{"compound": "the gas-phase dissociation Rh(EtCp)(C2H4)2⁻ → Rh(C2H4)2 + EtCp⁻", "method": "ωB97M-V//ωB97X-D3(BJ)", "remark": "not checked against measurements; the ion is at best metastable", "D(0 K) [eV]": 1.56}
{"compound": "gas-phase dissociation InMe(NEt2)⁺ → InMe + NEt2⁺ (rearranged)", "method": "ωB97M-V//ωB97X-D3(BJ)", "remark": "not checked against measurements", "D(0 K) [eV]": 0.45}
{"compound": "gas-phase elimination of the OH⁻ anion from WF4(OH)⁻ to leave WF4", "method": "ωB97M-V//ωB97X-D3(BJ)", "remark": "not checked against measurements; a ground state's spin is unsure", "D(0 K) [eV]": 4.13}
{"compound": "gas-phase fragmentation of the HfOBr2⁻ anion to O⁻ and neutral HfBr2", "method": "ωB97M-V//ωB97X-D3(BJ)", "remark": "not checked against measurements; spin-contaminated", "D(0 K) [eV]": 7.85}
{"compound": "gas-phase dissociation AlMe2(NEt2)⁻ → AlMe2 + NEt2⁻", "method": "ωB97M-V//ωB97X-D3(BJ)", "remark": "not checked against measurements; the ion is at best metastable", "D(0 K) [eV]": 3.11}
{"compound": "gas-phase fragmentation of the MoCl2Br2⁻ anion to Br⁻ and neutral MoCl2Br", "method": "ωB97M-V//ωB97X-D3(BJ)", "remark": "not checked against measurements", "D(0 K) [eV]": 2.41}
{"compound": "gas-phase fragmentation of the COS⁻ anion to O⁻ and neutral CS", "method": "ωB97M-V//ωB97X-D3(BJ)", "remark": "not checked against measurements; the ion is at best metastable", "D(0 K) [eV]": 5.48}
{"compound": "the gas-phase dissociation Si(NH2)(OMe)2⁺ → Si(OMe)2⁺ + NH2", "method": "ωB97M-V//ωB97X-D3(BJ)", "remark": "not checked against measurements", "D(0 K) [eV]": 5.21}
{"compound": "the gas-phase dissociation InMe(nBu)⁻ → InMe⁻ + nBu", "method": "ωB97M-V//ωB97X-D3(BJ)", "remark": "not checked against measurements", "D(0 K) [eV]": 2.11}
{"compound": "gas-phase dissociation SeHEt⁻ (in loosely held pieces) → SeH + C2H5⁻", "method": "ωB97M-V//ωB97X-D3(BJ)", "remark": "not checked against measurements; the ion is at best metastable", "D(0 K) [eV]": 2.48}
{"compound": "gas-phase dissociation Ca(O2CH)2⁺ (rearranged) → Ca(O2CH)⁺ + O2CH", "method": "ωB97M-V//ωB97X-D3(BJ)", "remark": "not checked against measurements", "D(0 K) [eV]": 1.37}
{"compound": "gas-phase fragmentation of the RuI(CO)2⁻ anion to I⁻ and neutral Ru(CO)2", "method": "ωB97M-V//ωB97X-D3(BJ)", "remark": "not checked against measurements; unsure, as CCSD(T) disagrees", "D(0 K) [eV]": 2.49}
{"compound": "gas-phase unimolecular decomposition of the NbCl5(NH3) cation to the NbCl5 cation and neutral NH3", "method": "ωB97M-V//ωB97X-D3(BJ)", "remark": "not checked against measurements", "D(0 K) [eV]": 1.59}
{"compound": "the gas-phase dissociation AlCl2(dmae)⁺ → AlCl2 + dmae⁺ (rearranged)", "system": "dmae: 2-dimethylaminoethoxo", "method": "ωB97M-V//ωB97X-D3(BJ)", "remark": "not checked against measurements", "D(0 K) [eV]": 1.73}
{"compound": "the gas-phase dissociation ScCl2(OMe)⁻ → ScCl2 + OCH3⁻", "method": "ωB97M-V//ωB97X-D3(BJ)", "remark": "not checked against measurements; unsure, as CCSD(T) disagrees", "D(0 K) [eV]": 4.75}
{"compound": "the gas-phase dissociation Si(CH2tBu)Cl3⁻ → SiCl3⁻ + CH2tBu", "method": "ωB97M-V//ωB97X-D3(BJ)", "remark": "not checked against measurements", "D(0 K) [eV]": 1.19}
{"compound": "dissociation of Mo(CO)2(N2)⁺ into Mo(CO)(N2) and CO⁺ in the gas phase", "method": "ωB97M-V//ωB97X-D3(BJ)", "remark": "not checked against measurements; unsure, as CCSD(T) disagrees; a ground state's spin is unsure", "D(0 K) [eV]": 9.19}
{"compound": "gas-phase dissociation [(GaF3)2]⁺ → GaF3⁺ + GaF3", "method": "ωB97M-V//ωB97X-D3(BJ)", "remark": "not checked against measurements", "D(0 K) [eV]": 2.43}
{"compound": "gas-phase dissociation ZnCl(NEtMe)⁺ → Zn(NEtMe)⁺ + Cl", "method": "ωB97M-V//ωB97X-D3(BJ)", "remark": "not checked against measurements", "D(0 K) [eV]": 4.05}
{"compound": "gas-phase F-loss channel [SiFCl]⁺ → [SiCl]⁺ + F", "method": "ωB97M-V//ωB97X-D3(BJ)", "remark": "not checked against measurements", "D(0 K) [eV]": 3.40}
{"compound": "gas-phase unimolecular decomposition of the BBr2(SH) cation to the BBr2 cation and neutral SH", "method": "ωB97M-V//ωB97X-D3(BJ)", "remark": "not checked against measurements", "D(0 K) [eV]": 1.48}
{"compound": "the gas-phase dissociation MoCl3(OMe)⁺ → MoCl3 + OCH3⁺ (rearranged)", "method": "ωB97M-V//ωB97X-D3(BJ)", "remark": "not checked against measurements", "D(0 K) [eV]": 2.15}
{"compound": "gas-phase dissociation SiMe3(O2CH)⁺ → SiMe3 + O2CH⁺ (rearranged)", "method": "ωB97M-V//ωB97X-D3(BJ)", "remark": "not checked against measurements", "D(0 K) [eV]": 3.62}
{"compound": "gas-phase fragmentation of the RuH(CO)3⁻ anion to H⁻ and neutral Ru(CO)3", "method": "ωB97M-V//ωB97X-D3(BJ)", "remark": "not checked against measurements; unsure, as CCSD(T) disagrees", "D(0 K) [eV]": 3.96}
{"compound": "the gas-phase dissociation TiH3(SH)⁺ (rearranged) → TiH3 + SH⁺", "method": "ωB97M-V//ωB97X-D3(BJ)", "remark": "not checked against measurements", "D(0 K) [eV]": 5.98}
{"compound": "the gas-phase dissociation SOF⁻ → SO⁻ + F", "method": "ωB97M-V//ωB97X-D3(BJ)", "remark": "not checked against measurements", "D(0 K) [eV]": 3.92}
{"compound": "gas-phase dissociation GeEt⁻ → Ge + C2H5⁻", "method": "ωB97M-V//ωB97X-D3(BJ)", "remark": "not checked against measurements; an atom's spin-orbit lowering may be too small", "D(0 K) [eV]": 3.43}
{"compound": "gas-phase dissociation ZnCl(StBu)⁺ → ZnCl + StBu⁺ (rearranged)", "method": "ωB97M-V//ωB97X-D3(BJ)", "remark": "not checked against measurements", "D(0 K) [eV]": 0.89}
{"compound": "SnH3F⁻(g) → SnH3⁻(g) + F(g)", "method": "ωB97M-V//ωB97X-D3(BJ)", "remark": "not checked against measurements", "D(0 K) [eV]": 3.34}
{"compound": "the gas-phase dissociation GeH2(NCMe)⁻ (in loosely held pieces) → GeH(NCMe)⁻ (as loosely held pieces) + H", "system": "NCMe: acetonitrile", "method": "ωB97M-V//ωB97X-D3(BJ)", "remark": "not checked against measurements", "D(0 K) [eV]": 2.88}
{"compound": "gas-phase dissociation CuCp(SMe2)⁺ → CuCp + Me2S⁺", "method": "ωB97M-V//ωB97X-D3(BJ)", "remark": "not checked against measurements", "D(0 K) [eV]": 3.26}
{"compound": "gas-phase dissociation Rh(hfac)(C2H4)⁻ → Rh(hfac)⁻ + C2H4", "system": "hfac: hexafluoroacetylacetonato", "method": "ωB97M-V//ωB97X-D3(BJ)", "remark": "not checked against measurements; spin-contaminated", "D(0 K) [eV]": 1.95}